Simulation summary

Calculations on the reaction AsH3(g) → AsH2* + H* (dissociative adsorption; AsH2 goes to the Al atom and H to the N atom) at two bonded surface atoms (bare Al and bare N) on bare AlN (101̄0) surface (1.23 nm² surface cell) with r²SCAN+rVV10 yield a newly formed As–Al bond distance in the final state of 2.47 angstrom and a newly formed H–N bond distance in the final state of 1.02 angstrom.